DFT results

We ran PET-OMAD-S (machine-learned potential) on Cd$_4$HgS$_2$Se$_3$ in R3m and found that its elastic stiffness c44 is 12.69 GPa, its VRH Poisson's ratio is 0.374, its polycrystalline P-wave velocity is 3.535 km s⁻¹, its polycrystalline transverse sound velocity is 1.586 km s⁻¹ and its Debye temperature Θ$_D$ from the average sound velocity is 177.8 K.
We ran AK13 on LiCd$_2$AlS$_4$ in I$\bar{4}$2m and found that its orientationally averaged effective hole mass (harmonic average) is 0.837 mₑ.
We ran HSE06 on FrNiH in Cmcm (remark: doubtful) and found that its calculated smallest valence-to-conduction band gap at the same k-point is 0.457 eV.
We ran r2SCAN on hexagonal beta-CuCNS (+1.8% [0001]/[1$\bar{1}$00] shear strain) and found that its strain energy E$_s$ is 0.140 meV/atom and its shearing stress is 0.147 GPa.